First-principles data

Hf6IrSb2 (space group P31m), Pb substituting for Sb, 1 in 6 | TM | density of states within about 0.4 eV of the Fermi level 0.680 states/eV per atom
rhombohedral Ti8C5 (space group R-3m), point defect Pt_{Ti} (3-fold site), substituted fraction x = 1/16 | SOGGA | density of states within about 0.4 eV of the Fermi level 0.539 states/eV per atom
monoclinic Co3Ni5 (space group P2/m), neutral point defect V_{Ni} (site 3 of 3), simulation box of 32 atoms | DFT-r2SCAN | density of states within about 0.4 eV of the Fermi level 0.948 states/eV per atom | spin polarisation near the Fermi level -70.92 % | net spin moment of the cell 36.24 μB | largest spin moment on one atom 2.082 μB
tetragonal YSc3Cu4 (space group P4/mmm) | DFT (LDA) | density of states within about 0.4 eV of the Fermi level 0.850 states/eV per atom
cubic Ti6AlSnC2 (space group Fm-3m) | DFT (LDA) | density of states within about 0.4 eV of the Fermi level 0.835 states/eV per atom | energy of mixing from Ti3AlC and Ti3SnC in the Pm-3m structure -6.914 meV/atom
tetragonal CaYSe2 (space group P4/mmm), point defect Zr_{Ca}, substituted fraction x = 1/8 | DFT-r2SCAN | density of states within about 0.4 eV of the Fermi level 0.339 states/eV per atom
hexagonal Hf2MoN3 (space group P-6m2) | DFT-HSE06 | density of states within about 0.4 eV of the Fermi level 0.410 states/eV per atom
orthorhombic NbReS2Te2 (space group Imm2), neutral point defect Te_{S} (next to 1 Nb and 2 Re), simulation box of 36 atoms | DFT-r2SCAN | density of states within about 0.4 eV of the Fermi level 0.506 states/eV per atom
Hf4AlC2Te (space group P-6m2), neutral Al-on-Hf antisite (site 1 of 2), 32-atom cell | DFT-r2SCAN | density of states within about 0.4 eV of the Fermi level 0.274 states/eV per atom
LaIrAl2 (space group R3m), Ni substituting for Ir, 1 in 16 | r²SCAN+rVV10 | density of states within about 0.4 eV of the Fermi level 0.642 states/eV per atom
Ru2Cl5I (space group Amm2), neutral Cl vacancy (site 3 of 3), 32-atom cell | DFT-r2SCAN | density of states within about 0.4 eV of the Fermi level 0.670 states/eV per atom
LaPd6Cu6 (space group C2/m), neutral Cu vacancy (site 2 of 2), 26-atom cell | DFT-PBEsol | density of states within about 0.4 eV of the Fermi level 0.352 states/eV per atom
tetragonal MgMoRh2 (space group P4/mmm), neutral point defect V_{Rh}, simulation box of 32 atoms | HISS | density of states within about 0.4 eV of the Fermi level 0.504 states/eV per atom
hexagonal Hf5CuSb3 (space group P63/mcm) | r²SCAN+D3(BJ)-ATM+SOC | density of states within about 0.4 eV of the Fermi level 0.500 states/eV per atom
rhombohedral Zn13Al2 (space group R-3m), neutral point defect V_{Zn} (6-fold site), simulation box of 30 atoms | DFT-PBEsol | density of states within about 0.4 eV of the Fermi level 0.347 states/eV per atom
Cr3Si-type V3Pt, point defect Al_{Pt}, 12.5% Al-doped | DFT-r2SCAN | density of states within about 0.4 eV of the Fermi level 1.029 states/eV per atom
MnIr5 (space group P2/m) | DFT-r2SCAN | density of states within about 0.4 eV of the Fermi level 0.835 states/eV per atom | spin polarisation near the Fermi level 22.34 % | largest spin moment on one atom 3.399 μB
tetragonal CaLaAg4Si4 (space group P4/mmm), point defect Sb_{Si} (site 1 of 2), substituted fraction x = 1/16 | r²SCAN+SOC | density of states within about 0.4 eV of the Fermi level 0.260 states/eV per atom
hexagonal WAl5 (space group P6322), point defect Zn_{Al} (site 1 of 3), substituted fraction x = 1/40 | DFT-HSE06 | density of states within about 0.4 eV of the Fermi level 0.139 states/eV per atom
Cu4In3Sn (space group Pmm2), neutral Cu vacancy (next to 2 Cu, 3 In and 4 Sn), 32-atom cell | DFT-PBEsol | density of states within about 0.4 eV of the Fermi level 0.326 states/eV per atom
orthorhombic YNiAl2 (space group Cmcm) | vdW-DF3-opt2 | density of states within about 0.4 eV of the Fermi level 0.473 states/eV per atom
Ag4Au4Sn (space group Imm2) | SCAN | density of states within about 0.4 eV of the Fermi level 0.275 states/eV per atom
PdAl3 (space group Pnma), Sn substituting for Al (9-fold site), 1 in 24 | DFT-r2SCAN | density of states within about 0.4 eV of the Fermi level 0.244 states/eV per atom
trigonal Hf3Se2Te4 (space group P3m1) | v2-sregTM (remark: doubtful) | density of states within about 0.4 eV of the Fermi level 0.182 states/eV per atom
cubic Mo3Ni (space group Pm-3n), neutral point defect V_{Ni}, simulation box of 32 atoms | DFT-HSE06 | density of states within about 0.4 eV of the Fermi level 0.783 states/eV per atom
monoclinic Ru4Al23Pb (space group Cm) | HSEsol+SOC | density of states within about 0.4 eV of the Fermi level 0.236 states/eV per atom
hexagonal Zr3N2S (space group P63/mmc), point defect Br_{S}, substituted fraction x = 1/6 | r²SCAN+SOC | density of states within about 0.4 eV of the Fermi level 0.288 states/eV per atom
trigonal ordered NbWS3.5Se0.5 (space group P3m1), point defect Sb_{S} (site 7 of 7), 14.3% Sb-doped | r²SCAN+rVV10 | density of states within about 0.4 eV of the Fermi level 0.296 states/eV per atom
orthorhombic Rh5Ge2Si (space group Pbam), point defect Zn_{Si}, substituted fraction x = 1/4 | DFT-PBEsol | density of states within about 0.4 eV of the Fermi level 0.549 states/eV per atom
tetragonal Co2Ni3Cu (space group P4/mmm) | DFT (LDA) | density of states within about 0.4 eV of the Fermi level 1.046 states/eV per atom | spin polarisation near the Fermi level -61.63 % | largest spin moment on one atom 1.689 μB
tetragonal CaMg4Sn3 (space group P4/mmm) | MS-PBEl | density of states within about 0.4 eV of the Fermi level 0.240 states/eV per atom
tetragonal Pd4AuCu3 (space group P4/mmm), point defect Ni_{Cu} (site 2 of 3), substituted fraction x = 1/12 | vdW-DF-C09 | density of states within about 0.4 eV of the Fermi level 0.889 states/eV per atom | spin polarisation near the Fermi level -7.72 % | net spin moment of the cell 1.009 μB | largest spin moment on one atom 0.620 μB